DFT results

1. OsTlOCl4 (C2/m): r2SCAN+rVV10 distance from osmium to the closest atom in its first coordination shell 1.841 Å, longest Os–X distance (X = first-shell neighbor) 1.841 Å